First-principles data

Calculations on a Zr6CN(0001) slab (P-31c) with DFT (r2SCAN) yield a surface energy of 2.0 J/m2.
Calculations on NiAl3Si2O10 (Pnn2) with hybrid DFT (HSE06) yield a computed band gap of 2.9 eV.
With r2SCAN+rVV10, we obtain for Rb2O (P42/mnm) a density of 3.52 g/cm³ and a cohesive energy of 2.54 eV/atom. As measured, Rb2O (Fm-3m) has a cohesive energy of 177.8 kcal/mol, or 2.57 eV per atom (atomization energy per formula unit). As measured, Rb2O (fluorite, Fm-3m) has a density of 4.05 g/cm³ (X-ray).
Calculations on hafnium germanate (I41md) with DFT (r2SCAN) yield a formation energy of -2.7 eV/atom.
With DFT (r2SCAN), we obtain for the (110) surface of AgCu2O4 (P21) a surface energy of 0.9 J/m2.
With DFT (r2SCAN), we obtain for a La2PN(10-14) slab (R-3m) a surface energy of 0.6 J/m2.
With DFT (r2SCAN), we obtain for a Ca23HfSn4O32(010) slab (Amm2) a surface energy of 1.3 J/m2.
Calculations on Mg4MnTaN6 (Cm) with DFT (r2SCAN) yield a magnetic moment of 0.2 μB/atom.
With r2SCAN+rVV10, we obtain for NaCdAlF6 (P6322) a formation energy of -3.2 eV/atom.
With r2SCAN+rVV10, we obtain for AgBi5Se8 (F-43m) a bulk modulus of 51 GPa.
With revTPSS, we obtain for ReIr2Al4 (I41/amd) a formation energy of -0.6 eV/atom.
Calculations on LiSiB (Pnma) with DFT (r2SCAN) yield a bulk modulus of 103 GPa.
Calculations on Cr2SnF8 (P-1) with DFT (r2SCAN) yield a formation energy of -2.9 eV/atom.
Calculations on Ba2C3 (C2/m) with DFT (r2SCAN) yield a bulk modulus of 49 GPa.
Calculations on MnPt2O6 (Pnnm) with r2SCAN+U yield a shear modulus of 108 GPa and a Young's modulus of 279 GPa.
With DFT (r2SCAN), we obtain for hexagonal antiperovskite Ba3SbN (P63/mmc) a magnetic moment of 0.0 μB/atom.